| Compound | Symmetry | Theory | Remark | Formation energy from the elements [eV per atom] |
|---|---|---|---|---|
| ZrTaC2 | P4/mmm | PBEsol | - | -0.82 |
| GeBiSb<sub>3</sub>Te<sub>7</sub> | P3m1, No. 156 | TPSS | doubtful: it includes the strain energy of another functional's geometry | -0.15 |
| SnMoSe2Te2 | P3m1 | PBE+D3(BJ) | - | -0.20 |
| Na<sub>2</sub>LiGa<sub>3</sub>S<sub>3</sub>Se<sub>3</sub> | P31c, No. 159 | WC | doubtful: it includes the strain energy of another functional's geometry | -0.81 |